DFT results

compound, symmetry, system, functional, energy of substitution [eV]
Y2ScAlN4, "C2/m, No. 12", "substitutional zirconium on the yttrium site, substitution level 1/8", DFT-HSE06, -0.46